Simulation summary

With DFT-HSE06, we obtain for Cu$_7$YO$_{12}$ (Im$\bar{3}$) a mean density of states in a window of roughly ±0.4 eV centred on E$_F$ of 0.237 states/eV per atom. With DFT-HSE06, we obtain for neutral Va$_\text{V}$ (6-fold site) in W$_2$V$_{11}$ (R$\bar{3}$m) (cell size N$_{atoms}$ = 52) a mean density of states in a window of roughly ±0.4 eV centred on E$_F$ of 0.590 states/eV per atom. Calculations on Br$_\text{Te}$ (next to 1 Ti and 2 Zr) in TiZr$_2$HfTe$_8$ (P2/m) (1 out of 16) with r2SCAN+D3(BJ) yield a mean density of states in a window of roughly ±0.4 eV centred on E$_F$ of 0.376 states/eV per atom. Calculations on a neutral He interstitial in CaPdAs2 (P21/m) (32-atom cell) with DFT-HSE06 yield a mean density of states in a window of roughly ±0.4 eV centred on E$_F$ of 0.268 states/eV per atom. With DFT-r2SCAN, we obtain for neutral V$_\text{Cu}$ in Zn$_2$Cu$_2$Ca$_3$Sb$_4$ (P$\bar{3}$m1) (cell size N$_{atoms}$ = 44) a mean density of states in a window of roughly ±0.4 eV centred on E$_F$ of 0.103 states/eV per atom. With optB88-vdW, we obtain for Ir substituting for V in CV2 (P-3m1) (1 in 18) a mean density of states in a window of roughly ±0.4 eV centred on E$_F$ of 0.608 states/eV per atom. Calculations on Hf substituting for In in InTe (Fm-3m) (1 in 16) with DFT-r2SCAN yield a mean density of states in a window of roughly ±0.4 eV centred on E$_F$ of 0.423 states/eV per atom. With DFT-HSE06, we obtain for Al$_3$ZnHf$_2$ (R$\bar{3}$m) a mean density of states in a window of roughly ±0.4 eV centred on E$_F$ of 0.333 states/eV per atom. With r2SCAN-L, we obtain for MnYLaKO$_5$ (Imm2) a mean density of states in a window of roughly ±0.4 eV centred on E$_F$ of 0.177 states/eV per atom, a spin polarization near the Fermi level of 99.83 % and a largest local magnetic moment (spin contribution) of 3.654 μB. Calculations on Cu$_\text{Si}$ in Ir$_2$Si (Pnma) (1 out of 8) with DFT-HSE06 yield a mean density of states in a window of roughly ±0.4 eV centred on E$_F$ of 0.327 states/eV per atom. Calculations on neutral Al$_\text{Co}$ (14-fold site) in AlCoFe (P3m1) (cell size N$_{atoms}$ = 36) with DFT (LDA) yield a mean density of states in a window of roughly ±0.4 eV centred on E$_F$ of 0.770 states/eV per atom, a spin polarization near the Fermi level of -4.62 %, a net μ$_{spin}$ per cell of 26.92 μB and a largest local magnetic moment (spin contribution) of 2.478 μB. Calculations on ZrIr2Cu (P4/mmm) with HISS yield a mean density of states in a window of roughly ±0.4 eV centred on E$_F$ of 0.548 states/eV per atom.